First-principles data

| compound | symmetry | case | functional | remark | mean electron effective mass [electron masses] |
|---|---|---|---|---|---|
| Al₅InGa₂P₂As₆ | No. 6 | - | DFT-r2SCAN | doubtful | 0.35 |
| TiSiO₄ | No. 65 | - | AM05 | - | 0.82 |
| In2AlGaO6 | Cm | - | DFT-r2SCAN | - | 0.25 |
| AlNbO₄ | No. 36 | - | DFT-PBE | - | 2.48 |
| K₂MgH₂F₂ | No. 139 | - | DFT-PBEsol | - | 0.68 |
| MgSiO₃ | No. 12 | - | RPBE | - | 0.43 |
| WMoSSe₃ | No. 8 | - | optB88-vdW | doubtful | 0.61 |
| Sc₂AlGaO₆ | No. 146 | - | DFT-PBEsol | - | 0.69 |
| BiSbSe₂Te | No. 10 | isolated sheet, 2-layer | DFT (LDA) | - | 0.09 |
| pyrochlore La2Hf2O7 | Fd-3m | - | revPBE | doubtful | 2.91 |
| Be₂TeSe | No. 115 | - | PBE+D3(BJ) | - | 0.33 |
| Al₄GeO₈ | No. 12 | - | DFT (LDA) | - | 0.42 |